{"compound": "adsorbate-free Ir (111) facet", "system": "surface Ir atom (bonded to 9 Ir, and to Cl of the adsorbate; level with the adsorbate-free surface's top heavy atom; one of 4 alike) beside the adsorbed product of the step TaCl5 → TaCl4* + Cl*, surface coverage 0.98 nm⁻²", "method": "r2SCAN+rVV10", "remark": "the product may have lower forms", "d_min(Ir–Ir) [Å]": 2.63, "longest Ir–Ir bond length [Å]": 2.78, "interatomic distance of the Ir-Cl bond (substrate to adsorbate) [Å]": 2.50}